When a (10-11) slab of Eu2O2S (P-3m1) (5.9 Å slab) is calculated with HISS, the magnetic moment is 2.40 μB per atom. We ran DFT (r2SCAN) on Co_Pt in PtAu3 (P-6m2) (substituted fraction x = 1/9) (remark: doubtful) and found that its density of states within about 0.4 eV of the Fermi level is 0.427 states/eV per atom. We ran DFT-PBEsol on Zn_Ga (14-fold site) in Rh2NiGa3 (P4/mmm) (substituted fraction x = 1/12) and found that its substitution energy is 0.09 eV. When Co_Ni in MgNi2P2 (I4/mmm) (substituted fraction x = 1/10) is calculated with r²SCAN+rVV10, the density of states within about 0.4 eV of the Fermi level is 0.442 states/eV per atom. When SrTeF6 (C2/m) is calculated with TASK (remark: doubtful), the electron effective mass is 1.65 electron masses. We ran hybrid DFT (HSE06) on a (001) slab of AgAl (Fd-3m) (6.0 Å slab) (remark: doubtful) and found that its density of states within about 0.2 eV of the Fermi level is 0.282 states/eV per atom. When N_O in TeOF2 (Pca21) (12.5% N doping) is calculated with rVV10, the net spin moment of the cell is 1 μB and the largest spin moment on one atom is 0.667 μB. When S_O in CuBiO2 (Immm) (substituted fraction x = 1/16) is calculated with r²SCAN+rVV10, the substitution energy is 2.16 eV. When Bi_P in GaP (gallium(III) phosphide) (6.25% Bi doping) is calculated with DFT (r2SCAN), the calculated widest gap near the Fermi level is 1.466 eV and the calculated gap between filled and empty levels is 1.466 eV. Measurements on undoped GaP (zinc-blende, F-43m) find a band gap of 2.3 eV (indirect). We ran DFT (LDA) on a (010) slab of K2PdS2 (Cmc21) (5.7 Å slab) and found that its ionization energy is 2.92 eV. We ran DFT-PBEsol on SnS2 (tin(IV) sulfide) (Fm-3m) and found that its density of states within about 0.4 eV of the Fermi level is 0.872 states/eV per atom. We ran DFT (r2SCAN) on NaLi2InF6 (R3) and found that its lattice constant a is 5.289 Å and its lattice constant c is 14.34 Å. We ran DFT-PBEsol on neutral P_Cu in MgCuPI (Pmm2) (32-atom supercell) and found that its largest shift of a host atom is 0.427 Å. When YScAuAg (F-43m) is calculated with mBEEF (remark: doubtful: it includes the strain energy of another functional's geometry), the formation energy is -0.72 eV per atom. When In_Hg in KHgC2N2I (Cmcm) (substituted fraction x = 1/6) is calculated with MACE-MPA-0 (machine-learned potential), the substitution energy is -0.17 eV. When a slab cut parallel to the (0001) plane of Mn2Ga2Sn (thickness: approx. 15 Å, indexing: ordered cell, substitution: Al for outermost Ga) is calculated with DFT-PBEsol, the work function is 4.39 eV.